First-principles data

[RPBE + harmonic transition-state theory on rescaled r2SCAN geometries and vibrations] cubic Rh in Fm-3m, interstitial C (C_{i}) diffusion, under 1 bar each of CH4 and H2, as if the solution stayed dilute and no compound formed (remark: the same calculation in r2SCAN missed its lab check on diffusivities): log10 permeability in atoms/(m·s) at 100 °C = -18.2, log10 permeability in atoms/(m·s) at 400 °C = 2.3, log10 permeability in atoms/(m·s) at 800 °C = 12.1